Compound, Space group, System, Theory, Remark, Result
4H-SiC, #186, "pair made of substitutional magnesium on the silicon site and substitutional gallium on the silicon site, ground-state structure at each charge state q", DD-r²SCAN, the pair may not be bound; not checked against measurements, "lowest of the three principal elastic dipole components, charge -2, Fermi level pinned to the VBM (positive = lattice dilation) 15.3 eV; intermediate principal double-force moment of the defect (elastic dipole, positive = expansive), charge -2, Fermi level at the top of the valence band 19.0 eV; most positive principal value of the elastic dipole tensor for charge state -2, Fermi level pinned at the VBM (positive for an expansive defect) 20.4 eV"
corundum (Al2O3), -, "pair made of substitutional silicon on the aluminum site and substitutional magnesium on the aluminum site, ground-state structure at each charge state q", HSEsol, the supercell may bias an open shell's anisotropy; not checked against measurements, "lowest of the three principal elastic dipole components, charge +1, Fermi level pinned to the VBM (positive = lattice dilation) 0.7 eV; intermediate principal double-force moment of the defect (elastic dipole, positive = expansive), charge +1, Fermi level at the top of the valence band 2.4 eV; most positive principal value of the elastic dipole tensor for charge state +1, Fermi level pinned at the VBM (positive for an expansive defect) 8.6 eV"